DFT results

Calculations on the fragmentation of surface-bound Mo(HN(CH3)2)(NH) into Mo(NH) and HN(CH3)2 adsorbates on Mo/N-terminated beta-Mo2N(001) with r²SCAN+rVV10//rev-vdW-DF2 (remark: this method puts whole depositions too far uphill; the program warned about an electronic state) yield a ΔEr (each adsorbed species calculated separately) of 0.30 eV.
Calculations on gaseous AlMe(OtBu) (name: (tert-butoxo)(methyl)aluminium) with ωB97M-V without VV10//ωB97X-D3(BJ) (remark: not checked against measurements) yield an isotropic static electronic polarizability of 16.0 Å3.
Calculations on the reaction CH3NH2* → CH2NH2* + H* on Al-terminated RuAl(100) with harmonic transition-state theory on r²SCAN+rVV10//rev-vdW-DF2 (remark: the same calculation in rev-vdW-DF2 missed its lab check on barriers) yield a log10 kb (s⁻¹ per site, unit coverages) at 300 °C of 2.1 and a base-10 logarithm of the reactive sticking coefficient at 300 °C of -6.5.
With optB88-vdW//rev-vdW-DF2, we obtain for Ti(HCl)(NH)Cl* → Ti(NH)Cl* + HCl* on N/Ti-terminated TiN(100) (remark: the same calculation in rev-vdW-DF2 missed its lab check; freeing the products takes more than this barrier; a reactant or product has no intact minimum) an activation energy (Ea) relative to the adsorbed reactant state of 0.03 eV.
Calculations on substitutional F (F_Ni) in the off-centre configuration in dinickel silicide in Pnma (4c nickel site, first neighbor a silicon atom 2.29 Å away) with RPBE + defect scattering theory (remark: not checked against measurements) yield a Δρ0,avg/c in the dilute limit of 24.2 μΩ cm per at.%.
With CCSD(T) with measured sublimation enthalpies, we obtain for Mo(C6H6)2(g) → Mo(s) + 2 C6H6(g) a change in enthalpy on reaction, ΔH, at 298 K of -1.64 eV.
Calculations on interstitial O in alpha-quartz SiO2 in P3221 (charge +1, C1 symmetry) with PBEsol at r²SCAN's lattice yield an O–O bond length at the defect of 1.343 angstrom.
With DFT-PBEsol, we obtain for AlN (wurtzite), Ca content 16.7% and Si content 16.7% of cation sites ((0001) layer biaxially strained by -2%, one Al32Ca8Si8N48 quasirandom cell, no configurational averaging) (remark: not checked against measurements) a lattice constant a of 3.124 angstrom and a cell parameter c of 5.152 angstrom.
Calculations on the gas-phase reaction CH3N(CH3)CH2CHCH2 → CH3N(CH3)CHCHCH2 + H with a collision-limit estimate on ωB97M-V//PBE0-D3(BJ) with Lindemann falloff (remark: not checked against measurements) yield a log k upper limit (base 10, k in s⁻¹) at 300 °C and 100 Pa N2 of -12.5.
With r²SCAN+rVV10 on rescaled rev-vdW-DF2 geometries, we obtain for one Si atom occupying the Co lattice site 3.8 Å below the Co/Si-terminated (110) face of CoSi2 (remark: the same calculation in rev-vdW-DF2 missed its lab check on pure metals) a substitution energy of Si for Co relative to solid Si and ferromagnetic bulk Co of 1.86 eV.
With transition-state theory on optB88-vdW//r²SCAN+rVV10, we obtain for the reaction HfCp(NMe2)3 → Hf(C5H5)(NMe2)2* + NMe2* (HfCp(NMe2)3 = (cyclopentadienyl)tris(dimethylamido)hafnium) on clean (110) surface of tungsten (1.13 nm² slab cell, gas phase at 10 Pa) (remark: r2SCAN+rVV10 missed its lab check on sticking probabilities; crowded by its periodic images; the adsorbed molecule has a nearly broken bond; with estimated vibrations) a log10[k(250 °C)/s⁻¹] for the adsorbed precursor state reacting of 1.0.
With HSE06 on r²SCAN geometries, we obtain for an O atom (bonded to 2 In and 2 Zn; 2.62 Å from the defect) at an O vacancy (charge +2; the missing O was bonded to 1 In, 2 Ga and 1 Zn; nearest metals Ga at 2.2 Å, Ga at 2.2 Å, In at 2.3 Å, Zn at 2.7 Å and In at 3.3 Å) in am-InGaZnO4 (remark: such values missed their lab check; a learned potential made the glass) a ¹⁷O quadrupole coupling C_Q (eQV_zz/h) of 1.62 MHz.